Simulation summary

Formula  Symmetry  Case  Method  Remark  Result  observed
Sc₅SbSe₄(10-17) surface  R-3m, #166  -  r2SCAN  -  E_vac − E_F 3.05 eV  -
HgAg₂SiSeS₃  Cm, #8  -  r2SCAN  -  net magnetic moment μ 0.00 μ_B/atom  -
Mo₃ZrMgO₁₂  Pna2₁, #33  -  HSEsol  -  heat of formation -2.40 eV per atom  -
RhSr₂O₄  I4₁/acd, #142  -  r2SCAN  -  elongation ratio of the Wulff shape 1; flatness of the crystal's equilibrium form 1.4; dominant facet family's share of the equilibrium crystal shape (ECS) area 43 %; average surface energy of the equilibrium crystal shape 0.889 J/m²; E_f of a 5 nm nanoparticle -2.109 eV per atom; sphericity of the Wulff shape 0.85  -
Ca3Y2Si3O12  Pnma  -  r2SCAN  -  incompressibility 107 GPa  -
Zr4AlC2  Cmcm  -  r2SCAN  -  modulus of elasticity in shear 101 GPa; E-modulus 247 GPa  -
FeNiSiO₄  Pnma, #62  -  r2SCAN+U  -  modulus of elasticity in shear 56 GPa; E-modulus 150 GPa  -
Y3InO6  Ia-3  -  r2SCAN  -  incompressibility 151 GPa  -
CdAg₂GeTe₄  I-4, #82  -  HSE06  -  calculated smallest direct gap 0.82 eV  -
InSiS₃  P-31m, #162  -  r2SCAN+rVV10  -  volume 21.9 A^3/atom  -
ThSbTe  P4/nmm, #129  plane: (0 0 1), along: 1 0 0  r2SCAN+rVV10  -  theoretical shear strength 7.0 GPa; shear strain at peak stress 28 %  -
La₂SrSe₄(100) surface  I-42d, #122  -  the study of adsorption in HSE06+D4 (starting from r2SCAN+rVV10's structures)  -  ΔE_ads(CO) at the HSE06-D4 level -0.50 eV  -
SrHf4N6  Cmcm  -  HSE06  -  calculated smallest direct gap 1.39 eV  -
Th₃PrAs₄  Cmmm, #65  -  r2SCAN+rVV10  -  modulus of elasticity in shear 54 GPa; E-modulus 137 GPa  -
LaIn2Bi  P4/mmm  -  the RPA on formation and cohesion (on r2SCAN's orbitals)  -  energy of formation from the elements within the RPA -0.58 eV per atom  -
Ti5Sn3  P63/mcm  (10-11) surface  r2SCAN  perhaps lowered by a distortion  surface energy σ 1.67 J/m²  -
ordered Mg₀.₇₅Hg₀.₂₅Se(310) surface  P-43m, #215  -  r2SCAN+rVV10  perhaps lowered by a distortion  surface energy σ 0.64 J/m²  -
Ag2W2O7  P-1  -  HSE06  -  heat of formation -1.59 eV per atom  -
ReY₂C₂(101) surface  Pnma, #62  -  r2SCAN+rVV10  -  surface energy σ 1.90 J/m²  -
Al₃Cu₂Sr(110) surface  Cmcm, #63  -  r2SCAN  on the Sr side of (110), with the saddle 0.42 eV below the gas  E_a(H₂O(g) dissociative adsorption, r2SCAN) 0.00 eV  -
SrTi(BO3)2  R-3  -  HSE06  -  calculated band gap 4.83 eV  -
Ag(100) surface  Im-3m, #229  -  r2SCAN  -  surface energy σ 1.06 J/m²  Ag (Fm-3m): mean surface energy 1.1 J/m² (at the melting point)
Ca₂₆PbO₅₄  I4/mmm, #139  -  r2SCAN  -  calculated band gap 3.32 eV  -
IrInO₄  P2₁/c, #14  -  r2SCAN  -  heat of formation -1.22 eV per atom  -
InSbTe₄  C2/m, #12  -  optB86b-vdW  -  volume 31.0 A^3/atom  -
MgSi  P2₁/m, #11  -  r2SCAN  -  calculated density 2.30 g/cm^3; decomposition energy ΔE_d (compound minus competing phases) 120 meV atom⁻¹; atomisation energy per atom 3.22 eV per atom; N(E_F) 0.21 per eV per atom  -
CdSiN2  Pna21  -  HSE06  -  calculated smallest direct gap 3.40 eV; bandgap calculated with spin–orbit coupling (SOC) 2.86 eV  -
Ni₃Fe₅  P4/mmm, #123  -  r2SCAN  -  maximum atomic magnetic moment μ_max 2.95 μ_B; μ_0M_s 2.06 T; abs(P(E_F)) 57 %; ferromagnetic stabilization energy relative to the lowest competing magnetic order 26 meV per magnetic atom  Fe0.625Ni0.375 (alloy): saturation moment per atom 1.914 μB (2 K, mean moment, mainly fcc)
V₂MnO₅  Cmcm, #63  -  r2SCAN+U+rVV10  -  maximum atomic magnetic moment μ_max 4.08 μ_B; μ_0M_s 0.00 T; ferromagnetic stabilization energy relative to the lowest competing magnetic order -8 meV per magnetic atom  -
EuAl2Se4  Cccm  -  r2SCAN  -  modulus of elasticity in shear 22 GPa; E-modulus 55 GPa  -
Nb₂CH₂  P-3m1, #164  -  PBEsol  -  net magnetic moment μ 0.00 μ_B/atom  -
InBa₄O  Cmcm, #63  -  rev-vdW-DF2  -  calculated band gap 0.00 eV  -